Simulation summary

MgO (Fm-3m), Cr on Mg's site, charge +1, 3 unpaired electrons, no free-carrier scattering, 1e20 defects/cm³ | r2SCAN + T-matrix and Boltzmann transport (remark: this method missed its lab check on dopants that give free carriers; leaves out scattering by the defect's spin or reorientation) | κ<sub>L</sub> (300 K, defect mass perturbation only): 47.5 W/m·K
H2NCH2CH2NH2-assisted aqueous reaction Si(NH<sub>2</sub>)<sub>3</sub>-NH<sub>2</sub> + H2O (Si–N cleavage, silicon nitride cluster model), microsolvated by 3 extra waters, 1 mol/L etchant, associative route | LC-ωPBE-D3(BJ)/SMD//B3LYP-D4 (remark: this method missed its lab check) | relative Gibbs energy of the pre-reactive complex (25 °C, separated reactants as zero): 8.6 kJ mol⁻¹ | Gibbs free energy difference ΔG at 25 °C of transition state 1 (Si-O formation accompanied by H transfer) with respect to the sum of the isolated reactants: 57.2 kJ mol⁻¹ | ΔG of the first intermediate (adduct) vs. separated reactants at 25 °C: 58.4 kJ mol⁻¹ | relative Gibbs energy of TS2 (hydrogen transfer, 25 °C, separated reactants as zero): 55.2 kJ mol⁻¹ | ΔG of the second intermediate vs. separated reactants (adduct, 25 °C): 7.0 kJ mol⁻¹ | Gibbs free energy change from the isolated reactants to transition state 3 (silicon–nitrogen bond scission) at 25 °C: 14.3 kJ mol⁻¹
atomic N adlayer on Al/Ni-terminated NiAl(110), supercell area of 0.94 nm² | optB88-vdW//rev-vdW-DF2 (remark: not checked against measurements; lies above a mixture of thinner and denser layers in rev-vdW-DF2) | average formation energy per adsorbate at a coverage of 4.3 nm⁻², relative to gas-phase N<sub>2</sub>: -0.16 eV
MgCl<sub>2</sub> bulk (R-3m), etch reaction MgCl2(s) + NMe3(g) → MgCl2(NMe3)(g) | HSE06-D3(BJ)//r2SCAN+rVV10 (remark: only r2SCAN+rVV10 has a lab check's verdict) | energy change of the overall reaction per etched atom: 1.40 eV
HfO<sub>2</sub>:(Y,Ta) in the polar Pca2₁ phase, on 6.25% and 6.25% of cation sites respectively, (001)-oriented film at -2% biaxial strain, single Hf<sub>28</sub>Y<sub>2</sub>Ta<sub>2</sub>O<sub>64</sub> special quasirandom structure | PBEsol (remark: not checked against measurements) | unit-cell edge length a: 5.130 Å | b-axis length: 4.929 Å | lattice parameter c: 5.124 Å
tetragonal tin monoxide, V<sub>Sn</sub>-V<sub>O</sub> pair, charge 0, atom: Sn with 4 O at 2.09 to 2.32 Å, 3.8 Å from the defect | r2SCAN | ground-state Bader charge of Sn: 1.32 e | shift in the QTAIM atomic charge of Sn from its value in the defect-free crystal: 0.00 e
conversion of adsorbed NH<sub>3</sub> and adsorbed oxygen into adsorbed NH<sub>2</sub> and adsorbed OH on Al/Co-terminated CoAl(110) | rev-vdW-DF2 (remark: not checked against measurements) | reaction energy with each species adsorbed separately: 0.23 eV
bare a-InGaZnO<sub>4</sub> surface, surface Zn atom (bonded to 3 O, and to N of the adsorbate; 1.6 Å below the adsorbate-free surface's top heavy atom; one of 2 alike) beside intact adsorbed N2H4, adsorbate coverage of 0.86 per nm² | r2SCAN ΔSCF on r2SCAN+rVV10 geometries (remark: its lab check passed, but had no case like this; one small patch, and a learned potential made the glass) | Zn 2p3/2 core-level shift with respect to the substrate line: 0.41 eV | Zn 2p3/2 BE shift from the substrate line (initial-state part only): 0.29 eV | core-hole screening contribution to the Zn 2p3/2 BE shift relative to the substrate signal: 0.12 eV